Simulation summary

NbCrCN (P3m1), on the lattice of NbWCN / PBE (remark: doubtful) / theoretical band gap: 0.00 eV
Hf2ZrSnS8 (I-42m, no. 121) / PBE / hole mass (harmonic mean over directions): 0.605 m_e
HfWN2 (P-6m2) / PBEsol / density of states within about 0.2 eV of the Fermi level: 0.170 states/eV per atom / mean Fermi velocity: 2.762 10⁵ m/s
ordered PbZr0.5Ti0.5O3 (P4mm, no. 99) / PW91 (remark: doubtful: it includes the strain energy of another functional's geometry) / energy of formation: -2.44 eV/atom
A15 Mo3Ga (Pm-3n, no. 223), +1.5% [001] uniaxial strain / LDA / density of states within about 0.2 eV of the Fermi level: 0.453 states/eV per atom
wurtzite MgTe (P63mc) / PBE / theoretical band gap: 2.37 eV; vs expt.: band gap 3.49 eV (β, wurtzite, direct)
BiScO3 (R3c, no. 161), at 2.5 gigapascals / PBE / theoretical band gap: 3.10 eV
CdMnTe2 (Cm, no. 8) / HSEsol / largest spin moment on one atom: 4.422 μB
Ba2ZrSnSe6 (P4/mmm, no. 123) / PBE / volume: 30.9 Å³/atom
VMoGeSi3 (Amm2, no. 38) / vdW-DF / energy of formation: -0.11 eV/atom
SnSeTe, two-dimensional (2D) nanosheet / PBEsol / energy of formation: 0.03 eV/atom
In2GeSiO7 (Cm, no. 8), (001) in-plane biaxial strain of -1.5% / PBEsol / lattice constant a: 6.501 Å / lattice constant b: 8.639 Å / lattice constant c: 4.908 Å / density: 5.432 g/cm³ / mean distance to the nearest neighbour: 1.761 Å / shortest distance from In to its first shell of neighbours: 2.081 Å